Within HSEsol, Cu2BeGeTe4 in I-4, tetragonal is found to have a calculated energy band gap of 0.77 eV.
Ca3PoO6 in R-3 was studied in hybrid DFT (HSE06), where its calculated energy band gap equals 3.23 eV.
Within hybrid DFT (HSE06), VO2(IO3) in Pc, monoclinic is found to have a calculated energy band gap of 3.46 eV.
In2AlN3 in Cmc21 was studied in G0W0 with spin-orbit coupling, where its calculated energy band gap equals 2.20 eV.